When AlCu3Ca2 (#194) is calculated with DFT (r2SCAN), the V/N is 18.1 Å³ per atom. We ran DFT (r2SCAN) on NiRh4CuGa2 (P4/mmm) and found that its slope of ln(magnetic moment) vs. ln(volume) is 1.00 and its bulk modulus B is 218 GPa. We ran DFT (r2SCAN) on Sn2PdFeTa2 (#122) and found that its mean atoms-in-molecules (AIM) charge on Ta is 1.20 e, its mean atoms-in-molecules (AIM) charge on Fe is -0.92 e, its mean atoms-in-molecules (AIM) charge on Pd is -1.44 e and its mean atoms-in-molecules (AIM) charge on Sn is -0.02 e. When YZn3Mn4O12 (Im-3) is calculated with r2SCAN+U, the volume-normalized absorption cross section of a small nanosphere in water (400–700 nm) is 11 μm²/μm³ and the volume-normalized absorption cross section of a small nanosphere in water (700–1350 nm) is 4.6 μm²/μm³. We ran DFT (r2SCAN) on Pt4NiTa (#65) and found that its minimum nickel–platinum bond distance d_min is 2.66 angstrom and its minimum tantalum–platinum bond distance d_min is 2.66 angstrom. When Mo2AmTlO8 (#126) is calculated with DFT (r2SCAN), the c-axis hole mass m_h,c is 50 mₑ. When the 119Sn Mössbauer spectrum of AuZn2Sn (Cm) is calculated with DFT (r2SCAN), the tin isomer shift referenced to SnO2 or CaSnO3 is 2.36 mm/s, the ΔE_Q(Sn) is -0.97 mm/s, the V_zz at the Sn nucleus is 10.4 ×10²¹ V/m² and the asymmetry parameter η of the Sn EFG tensor is 0.88. We ran DFT (r2SCAN) on PuFePb2O8 (#65) and found that its electron DOS effective mass is 6.1 mₑ, its 300 K effective density of conduction-band states N_C is 3.8e+20 per cm³, its energy offset of the next same-spin conduction band is 0.19 eV, its hole eff. mass is 3.2 mₑ, its hole DOS mass m_dh is 3.1 mₑ and its VB effective density of states at 300 K is 1.4e+20 per cm³. We ran DFT (r2SCAN) on USr2LiS5 (#36) and found that its m_e* is 14.00 mₑ. We ran DFT (r2SCAN) on Zn2EuBaO2Se2 (#156) and found that its Eu quadrupolar coupling constant C_Q (absolute value) is 424 MHz and its highest Eu NQR frequency is 127 MHz. We ran DFT (r2SCAN) on Cm3AsS5Cl2 (#9) and found that its mean Bader volume per curium atom is 19.2 Å3, its average atomic basin volume of arsenic from Bader analysis is 17.4 Å3, its average atomic basin volume of sulfur from Bader analysis is 25.5 Å3 and its average atomic basin volume of chlorine from Bader analysis is 27.4 Å3. When YbSiN2 (#14) is calculated with DFT (r2SCAN), the m_e* at 3° from a is 0.43 mₑ, the m_e* (3° from c*) is 0.46 mₑ and the electron m* (∥ b) is 0.48 mₑ. When AuLa4Ge3 (#25) is calculated with DFT (r2SCAN), the plasma frequency is 1.90 eV, the root-mean-square Fermi velocity is 2.77 ×10⁵ m/s, the electrical resistivity times electron MFP is 41.1 ×10⁻¹⁶ Ω m², the min. plasma freq. is 1.29 eV, the maximum Drude plasma frequency is 2.41 eV and the electrical resistivity times electron mean free path (ρ·λ) for transport along the best axis is 28.5 ×10⁻¹⁶ Ω m². We ran r2SCAN+rVV10 on C14H16O4S (#2) and found that its electron m* at 22° relative to [011] is 20 mₑ and its electron m* at 16° relative to [1−11] is 39 mₑ. We ran DFT (r2SCAN) on Cu3SrSi2 (#12) and found that its L* is 76, its CIELAB a* (+ red, − green) is 2, its CIELAB yellow-blue coordinate b* is 9 and its CIELAB chroma is 9. We ran DFT (r2SCAN) on Ni2Mg3Ge2 (#57) and found that its mean atoms-in-molecules (AIM) charge on Mg is 1.58 e, its mean atoms-in-molecules (AIM) charge on Ni is -1.10 e and its mean atoms-in-molecules (AIM) charge on Ge is -1.28 e.